{"compound": "SrTe₂", "space_group": "I4/mcm", "system": "(1 0 0) slab, 10.4 Å thick film", "method": "N12-SX", "VBM depth below vacuum [eV]": 5.01}
{"compound": "FrK2As", "space_group": "Fm-3m", "system": "(110) surface, 11.7 Å film", "method": "r2SCAN", "VBM depth below vacuum [eV]": 2.21}